Simulation summary

| crystal | space group | functional | result |
|---|---|---|---|
| MnIn₂TiO₆ | R3, no. 146 | r2SCAN+U | mean atoms-in-molecules (AIM) basin volume for Mn 10.1 Å^3; mean atoms-in-molecules (AIM) basin volume for In 11.9 Å^3; mean atoms-in-molecules (AIM) basin volume for Ti 7.0 Å^3; mean atoms-in-molecules (AIM) basin volume for O 12.9 Å^3 |
| Ga₅Sn | Cmmm, no. 65 | r2SCAN | mean atoms-in-molecules (AIM) basin volume for Ga 18.8 Å^3; mean atoms-in-molecules (AIM) basin volume for Sn 24.1 Å^3 |
| Zr₃MoRh₂ | P3̄m1, no. 164 | r2SCAN | mean atoms-in-molecules (AIM) basin volume for Zr 13.8 Å^3; mean atoms-in-molecules (AIM) basin volume for Mo 21.3 Å^3; mean atoms-in-molecules (AIM) basin volume for Rh 22.1 Å^3 |
| NaCeCuCl6 | C2/c | r2SCAN+rVV10 | mean atoms-in-molecules (AIM) basin volume for Na 9.4 Å^3; mean atoms-in-molecules (AIM) basin volume for Ce 18.9 Å^3; mean atoms-in-molecules (AIM) basin volume for Cu 11.2 Å^3; mean atoms-in-molecules (AIM) basin volume for Cl 31.3 Å^3 |
| IrSi₆₄ | P4̄3m, no. 215 | r2SCAN | mean atoms-in-molecules (AIM) basin volume for Ir 20.8 Å^3; mean atoms-in-molecules (AIM) basin volume for Si 19.9 Å^3 |
| Mg₄Sb₂N | I4/mmm, no. 139 | r2SCAN | mean atoms-in-molecules (AIM) basin volume for Mg 6.1 Å^3; mean atoms-in-molecules (AIM) basin volume for Sb 45.5 Å^3; mean atoms-in-molecules (AIM) basin volume for N 20.0 Å^3 |
| ScNiRhAl | F4̄3m, no. 216 | r2SCAN | mean atoms-in-molecules (AIM) basin volume for Sc 9.5 Å^3; mean atoms-in-molecules (AIM) basin volume for Ni 16.4 Å^3; mean atoms-in-molecules (AIM) basin volume for Rh 23.1 Å^3; mean atoms-in-molecules (AIM) basin volume for Al 8.2 Å^3 |
| ZnMnIn₂F₆ | Fm3̄m, no. 225 | r2SCAN+U | mean atoms-in-molecules (AIM) basin volume for Zn 8.5 Å^3; mean atoms-in-molecules (AIM) basin volume for Mn 9.7 Å^3; mean atoms-in-molecules (AIM) basin volume for In 23.8 Å^3; mean atoms-in-molecules (AIM) basin volume for F 13.3 Å^3 |
| YZrCu2Ga2 | P-6m2 | r2SCAN | mean atoms-in-molecules (AIM) basin volume for Y 16.4 Å^3; mean atoms-in-molecules (AIM) basin volume for Zr 14.5 Å^3; mean atoms-in-molecules (AIM) basin volume for Cu 17.8 Å^3; mean atoms-in-molecules (AIM) basin volume for Ga 20.4 Å^3 |
| Zr₃NiBi | P2₁/m, no. 11 | r2SCAN | mean atoms-in-molecules (AIM) basin volume for Zr 18.1 Å^3; mean atoms-in-molecules (AIM) basin volume for Ni 18.5 Å^3; mean atoms-in-molecules (AIM) basin volume for Bi 33.7 Å^3 |
| LaMgGa4 | P6/mmm | r2SCAN | mean atoms-in-molecules (AIM) basin volume for La 24.1 Å^3; mean atoms-in-molecules (AIM) basin volume for Mg 6.6 Å^3; mean atoms-in-molecules (AIM) basin volume for Ga 22.9 Å^3 |
| CaYPt | P6̄2m, no. 189 | r2SCAN | mean atoms-in-molecules (AIM) basin volume for Ca 15.2 Å^3; mean atoms-in-molecules (AIM) basin volume for Y 18.6 Å^3; mean atoms-in-molecules (AIM) basin volume for Pt 43.2 Å^3 |